ordered In<sub>0.5</sub>Ga<sub>0.5</sub>Se in No. 156, nanosheet, 2 layers
functional: optB86b-vdW
remark: doubtful
E<sub>vac</sub> − E<sub>CBM</sub>: 4.89 eV

ordered Sn<sub>0.25</sub>Si<sub>0.75</sub> in No. 51
functional: GGA-PBE
DOS near E<sub>F</sub> (about ±0.2 eV): 0.138 states/eV per atom